First-principles data

r²SCAN predicts that Cu at a (10-12)[1-210] STGB in hcp Ru (solute coverage 1.46 atoms/nm²) (remark: this method missed its lab check) has an energy change on moving the solute from its most stable bulk Ru site to the most stable segregation site (negative if bound) of -0.57 eV.